We ran vdW-DF-C09 on LiLaS2 [R3m] (remark: without LO-TO splitting) and found that its highest zone-center phonon frequency is 302 cm-1. When BaMgSb [I4/mmm, #139] is calculated with HSE06, the computed band gap is 0.00 eV.